Simulation summary

Task: estimate the r²SCAN result for SrBiIn2O6 in R3.
Answer: magnetic moment 0.00 Bohr magnetons per atom

Q: What does r²SCAN give for Cu$_{2}$InO$_{6}$Ru in P$\bar{1}$?
A: The magnetic moment is 0.10 Bohr magnetons per atom.

Q: What does r2SCAN+rVV10 give for Ce$_{2}$CuRbS$_{4}$ in Cmcm?
A: The magnetic moment is 0.00 Bohr magnetons per atom.

Q: What does r²SCAN give for Fe$_{3}$SiV$_{2}$ in P6$_{3}$/mmc?
A: The magnetic moment is 0.00 Bohr magnetons per atom.

Task: estimate the r²SCAN result for AlCa$_{2}$MnSe$_{5}$ in Cmc2$_{1}$.
Answer: magnetic moment 0.44 Bohr magnetons per atom

Task: estimate the r²SCAN result for GdH$_{4}$Pd in Cmcm.
Answer: magnetic moment 0.00 Bohr magnetons per atom

Task: estimate the r2SCAN+U result for In$_{2}$NiO$_{6}$Pb in R3.
Answer: magnetic moment 0.00 Bohr magnetons per atom

Q: What does r²SCAN give for AlLa$_{3}$Si$_{2}$ in Pnma?
A: The magnetic moment is 0.00 Bohr magnetons per atom.

Q: What does r²SCAN give for BiY$_{5}$Zn$_{2}$ in I4/mcm?
A: The magnetic moment is 0.04 Bohr magnetons per atom.

Q: What does r2SCAN+U give for Mn$_{2}$O$_{7}$Sb$_{2}$ in Fd$\bar{3}$m?
A: The magnetic moment is 0.00 Bohr magnetons per atom.

Q: What does r²SCAN give for Ba$_{5}$CaMg$_{3}$ in P6$_{3}$/mcm?
A: The magnetic moment is 0.10 Bohr magnetons per atom.

Task: estimate the r2SCAN+rVV10 result for C6H8CuN10O2 in P21/c.
Answer: magnetic moment 0.04 Bohr magnetons per atom